Computed values

Formula  Space group  Theory  Wavelength at the reflectance minimum [nm]  R at the reflectance dip [%]
AgAu5Zn6  Immm  DFT (r2SCAN)  430  65
Y5CS4  I4/mmm  DFT (r2SCAN)  440  17
CaRuGa2  Pnma  DFT (r2SCAN)  470  43
SrCuAgSn2  I-4m2  DFT (r2SCAN)  700  35
Ca3Au2As  P-3m1  DFT (r2SCAN)  740  36
PtGe  C2/m  DFT (r2SCAN)  610  50
SrPd4In6  I-42m  DFT (r2SCAN)  700  55
Bi3ScO7  C2221  DFT (r2SCAN)  460  15